First-principles data

Calculations on the reaction Mo(PF3)6(g) + 2 SiH3CH3(g) → MoSi2(s) + 6 PF3(g) + 2 H2(g) + 2 CH4(g) with r²SCAN+rVV10//rev-vdW-DF2 (remark: this method missed its lab check, putting depositions too far uphill) yield a Gibbs free energy change at 200 °C for gaseous reactants and products each at 1 bar of -3.24 eV, a Gibbs free energy change at 300 °C for gaseous reactants and products each at 1 bar of -4.25 eV and a Gibbs free energy change at 400 °C for gaseous reactants and products each at 1 bar of -5.24 eV.
Calculations on the reaction Sc(Me-amd)3(g) + 3 Al(CH3)3(g) → Al3Sc(s) + 3 CH3CHNCH3(g) + 9/2 C2H4(g) + 3 HCN(g) + 6 H2(g) (Me-amd: N,N'-dimethylacetamidinate) with rev-vdW-DF2 (remark: this method missed its lab check, putting depositions too far uphill) yield a Gibbs free energy change at 400 °C for gaseous reactants and products each at 1 bar of 0.80 eV.
With optB88-vdW//rev-vdW-DF2, we obtain for the reaction of gaseous Ni(PF$_3$)$_4$ with 1/2 Si$_2$H$_6$(g) to give solid NiSi, 4 PF$_3$(g) and 3/2 H$_2$(g) (remark: this method missed its lab check, putting depositions too far uphill) a Gibbs free energy change at 200 °C for gaseous reactants and products each at 1 bar of -2.26 eV, a Gibbs free energy change at 300 °C for gaseous reactants and products each at 1 bar of -2.83 eV and a Gibbs free energy change at 400 °C for gaseous reactants and products each at 1 bar of -3.40 eV.